r2SCAN+rVV10 gives Gd2BaCl8 (C2/m) a conduction-band density-of-states effective mass of 48 m_0, a conduction-band effective DOS at 300 K of 8.3e+21 cm^-3, an energy of the next same-spin conduction band above the lowest conduction band of 0.00 eV, a spin splitting between the conduction band edges of 0.80 eV, a hole effective mass of 2.9 m_0 and a density-of-states mass md* for holes of 4.3 m_0. r2SCAN+U gives NiMn2Fe3P6O24 (P1) a C45 of 5.5 GPa, a C46 of -0.2 GPa and a C56 of -10.0 GPa.